- reaction Ni(tmeda)Cl* → Ni(tmeda)* + Cl* on Ni(111), tmeda: tetramethylethylenediamine: RPBE//rev-vdW-DF2 (remark: this method puts whole depositions too far uphill) reaction energy at infinite separation of the adsorbed species -0.20 eV
- gas-phase dissociative ionization e⁻ + TaO(OH)(OtBu)2 → Ta(OH)(OtBu)2⁺ + O + 2 e⁻: PBE0-D3(BJ)//ωB97X-D3(BJ) (remark: not checked against measurements) thermochemical threshold Eth(0 K) 13.38 eV
- free-standing 2H-MoTe2 monolayer with an adsorbed Zr atom: hybrid DFT (HSE06) (remark: the same atoms are lower as another defect; not checked against measurements) formation energy in the 0 charge state from hcp Zr 3.72 eV
- shorted FeCAP made of (001)-oriented Pca21 Hf0.5Zr0.5O2 and (111)-oriented, titanium-terminated TiN electrodes, abrupt-interface monodomain model, ordered alloy 8 cation planes thick, TiN (rock salt) epitaxially strained to the film, P vs. cubic fluorite, added H coverage of 1/2 per outermost cation at the upper interface, P toward the lower interface: r2SCAN+rVV10 (remark: not checked against measurements; the film became distorted at an interface; the reference film became distorted at an interface) change in electron barrier height at the top interface relative to the stoichiometric interface 0.08 eV
- aqueous-phase HO2⁻ oxidation of the Si-H bond, with SiH2(NH2)-H as a cluster model of hydrogen-rich nitride or polysilazane, 3 additional explicit water molecules, 1 M etchant, stepwise oxidation, alternative to the lowest pathway found: DLPNO-CCSD(T)/CBS//B3LYP-D4 plus ωB97M-V/SMD solvation (remark: this method missed its lab check; rough, as a constrained structure stands in for a saddle) Gibbs free energy barrier at 25 °C (largest rise from the reactants or any preceding minimum) 71.2 kJ mol⁻¹
- transition state of the gas-phase protolysis MnCp2 + CH3CH2OH → Mn(CH3CH2O)Cp + CpH, sextet path: ωB97X-D3(BJ) distance between the H and C atoms of the bond being made 1.30 angstrom, Mayer bond order of the forming H-C bond 0.57
- the reaction SiH2Cl2* → SiH2Cl* + Cl* on Si-terminated CoSi2(111) precovered with 2.7 Me-amd per nm², 1.49 nm² cell, Me-amd: N,N'-dimethylacetamidinate: harmonic transition-state theory on optB88-vdW//rev-vdW-DF2 (remark: the same calculation in rev-vdW-DF2 missed its lab check on clean surfaces' barriers; the layer has a lower arrangement that the search missed; the barrier may be too low, as DFT didn't follow the whole path; any barrier to entering the layer is left out) decadic logarithm of the reactive sticking coefficient at 300 °C in the absence of blocking by the layer 0.0
- O interstitial near the Al2O3–Ge(001) interface, 0.5 Å into the Ge from interface 2, the lower (001) face of Ge against Al2O3, bonded to 3 Ge at charge 0, bonded to 1 Al + 2 Ge at charge -2: DFT (r2SCAN) (remark: one site in one model; includes a wider rearrangement of the stack; the defect moves or rebonds away from this site; not converged with the cell's size; its depth differs with its charge; the same calculation in HSE06 missed its lab check) effective correlation energy U (negative for negative-U behavior), charge state -1 -0.10 eV
- amorphous In-Ga oxide (In:Ga = 2:1), O atom (bonded to 3 In at 2.11 to 2.18 Å), defect-free, quenched sample 7: r2SCAN with semicore states (remark: such values missed their lab check; a learned potential made the glass) nuclear quadrupole coupling constant C_Q of ¹⁷O 5.98 MHz
- Hf on Si's site near the interface of SiO2 on the polar faces of 4H-SiC, 2.5 Å into the amorphous SiO2 from interface 2, the C face, (000-1), of 4H-SiC against SiO2, at a site bonded to 1 C + 3 O: hybrid DFT (HSE06) (remark: one site in one model; a metastable level; includes a wider rearrangement of the stack; its rebonding leaves an atom further out short of a bond; this method missed its lab check) Fermi level above the amorphous SiO2 VBM at which charge states 0 and -1 have equal formation energy 3.58 eV, energy from the 0/-1 transition level up to the amorphous SiO2 CBM 3.89 eV
- product complex of the gas-phase protolysis Ir(Me-amd)(CO)2 + HCOOH → Ir(HCOO)(CO)2 + HMe-amd, singlet; HMe-amd: N,N'-dimethylacetamidine, Me-amd: N,N'-dimethylacetamidinate: ωB97X-D3(BJ) entropy relative to the separated reactants at 298 K and 1 bar -174.0 J/(mol K), Σq_Hirshfeld (atoms of reactant 1) 0.27 e
- one Cd atom on free-standing monolayer 1H-WS2 with O in place of one S of the upper face, where it lands from below: r2SCAN+rVV10 (remark: this method missed its lab check) Δz from the sheet mid-plane (positive upward) -4.54 angstrom